r²SCAN predicts that cubic LaCu₄In (F-43m) ((001) biaxial strain, ε = -1%) has a lowest zone-center optical phonon frequency (negative if imaginary) of 101.2 cm^-1.
HSE06 gives tetragonal Zn₃S₂Te (I-4m2) ((001) biaxial strain, ε = +2.4%) a unit-cell parameter a of 4.114 Å, a c-axis lattice parameter of 16.39 Å, a ρ of 4.641 g/cm3, an average nearest-neighbor distance of 2.438 Å, a minimum first-shell distance around Te of 2.614 Å and a d_max from Te to its first coordination shell of 2.614 Å.
HSE06 gives tetragonal Zr₂NbAu (P4/mmm) an E_form of -0.26 eV per atom.
PET-OMat-S (machine-learned potential) gives NaCu2AsTe4 (I-42m) a mean atomic volume of 30.5 Å³/atom.